delta-MoN (space group P63mc) by r²SCAN => energy of formation -0.52 eV per atom [observed: MoN (phase not stated): formation enthalpy -70 kJ/mol]
Ba2ZnV2O8 (space group P21/c), on the r2SCAN structure by HSE => calculated band gap 5.14 eV